Calculated properties

According to r2SCAN+rVV10, rutile TiO2 with 2 Al for Ti and 1 O vacancy in 16 formula units (lowest arrangement found, (101) film clamped to the lattice of IrO2, space group Cm, the ideal rutile cell's axes) (remark: not checked against measurements; the rutile cell can't hold a distortion that may lower it; functionals give different space groups; for one orientation of the dopants) has a lattice constant a of 4.619 Å, a lattice constant b of 4.474 Å, a lattice constant c of 2.949 Å, a volume per formula unit of 30.46 Å³ and a largest deviation of a cell angle from 90° of 1.0 degrees.

According to DFT (r2SCAN), layered hexagonal (held flat) AlN with In on 33.3% of the cation sites (clamped to the wurtzite phase's (0001) plane at -3% biaxial strain, one quasi-random Al32In16N48 cell) (remark: not checked against measurements) has a lattice constant a of 3.150 Å and a lattice constant c of 5.819 Å.

According to DFT-PBEsol, wurtzite AlN with hafnium substituted on 6.25% of cation sites and a compensating cation-vacancy concentration of 2.08% of cation sites ((0001)-oriented film at -3% biaxial strain, single Al44Hf3N48 special quasirandom structure) (remark: not checked against measurements) has a lattice constant a of 3.053 Å and a lattice constant c of 5.102 Å.

According to hybrid DFT (HSE06), polar orthorhombic (Pca21) Hf0.5Zr0.5O2 with Y on 12.5% of the cation sites, Ti on 6.25% of the cation sites and compensating vacancies on 3.12% of the O sites (stress-free, one quasi-random Hf13Zr13Y4Ti2O62 cell) (remark: not checked against measurements; the polar phase is strongly distorted) has a lattice constant a of 5.219 Å, a lattice constant b of 5.092 Å and a lattice constant c of 5.101 Å.

According to DFT (r2SCAN), polar orthorhombic (Pca21) HfO2 with Ta on 12.5% of the cation sites and compensating vacancies on 3.12% of the cation sites (stress-free, one quasi-random Hf27Ta4O64 cell) (remark: not checked against measurements) has a lattice constant a of 5.233 Å, a lattice constant b of 5.007 Å and a lattice constant c of 5.050 Å.

According to r2SCAN+rVV10, a rutile TiO2 supercell (8 formula units) containing 1 oxygen vacancy and 2 Nd substituting for Ti (space group P1, lowest-energy configuration sampled, fully relaxed at zero pressure, a ≤ b in the parent rutile frame) (remark: not checked against measurements; the rutile cell is partly reconstructed) has a lattice constant a of 4.957 Å, a lattice constant b of 5.022 Å, a lattice constant c of 3.096 Å, a volume per formula unit of 37.64 Å³ and a largest deviation of a cell angle from 90° of 11.2 degrees.

According to hybrid DFT (HSE06), wurtzite GaN with In on 33.3% of the cation sites (stress-free, one quasi-random Ga32In16N48 cell) (remark: not checked against measurements) has a lattice constant a of 3.301 Å and a lattice constant c of 5.350 Å.

According to DFT (LDA), polar o-ZrO2 with 6.25% of the cations replaced by Ga and 1.56% of the O sites left vacant as compensation ((001)-oriented film at +1% biaxial strain, single Zr30Ga2O63 special quasirandom structure) (remark: not checked against measurements) has a lattice constant a of 5.249 Å, a lattice constant b of 5.057 Å and a lattice constant c of 4.996 Å.

According to DFT (LDA), a (100) superlattice of rutile TiO2 and SnO2 (5 and 1 cation planes in turn, stress-free, space group P2/m, the ideal rutile cell's axes) (remark: not checked against measurements; the rutile cell can't hold a distortion that may lower it) has a lattice constant a of 4.589 Å, a lattice constant b of 4.580 Å, a lattice constant c of 2.962 Å and a volume per formula unit of 31.13 Å³.

At the r2SCAN+rVV10 level, polar orthorhombic (Pca21) ZrO2 ((001) film at 0% biaxial strain) (remark: not checked against measurements) shows a lattice constant a of 5.271 Å, a lattice constant b of 5.061 Å and a lattice constant c of 5.083 Å.

According to hybrid DFT (HSE06), Pca2_1 Hf0.5Zr0.5O2:Ca with 3.12% Ca on the cation sublattice and 1.56% compensating plus 3.12% uncompensated V_O on the O sublattice (fully relaxed, single Zr16Hf15CaO61 SQS) (remark: not checked against measurements) has a lattice constant a of 5.233 Å, a lattice constant b of 5.050 Å and a lattice constant c of 5.085 Å.

At the DFT (r2SCAN) level, GaN:Mg,Ti (12.5 and 12.5 cat%, respectively), layered hexagonal structure with the layers fixed flat (fully relaxed, single Ga36Mg6Ti6N48 SQS) (remark: not checked against measurements) shows a lattice constant a of 3.360 Å and a lattice constant c of 4.591 Å.

At the hybrid DFT (HSE06) level, wurtzite Al0.75Sc0.25N doped with 2.08% In on the cation sites (fully relaxed, single Al35Sc12InN48 SQS) (remark: not checked against measurements) shows a lattice constant a of 3.227 Å and a lattice constant c of 5.021 Å.

According to r2SCAN+rVV10, rs-AlN with 33.3 cation% Dy (fully relaxed, single Al32Dy16N48 SQS) (remark: not checked against measurements) has a lattice constant a of 4.450 Å.

At the DFT (r2SCAN) level, orthorhombic Li2Rh3B2 in Pbam (with b the longest axis and c the shortest) shows a lattice constant a of 5.755 Å, a lattice constant b of 9.455 Å and a lattice constant c of 2.829 Å.

According to DFT (LDA), wurtzite GaN with La on 8.33% of the cation sites (stress-free, one quasi-random Ga44La4N48 cell) (remark: not checked against measurements) has a lattice constant a of 3.222 Å and a lattice constant c of 5.208 Å.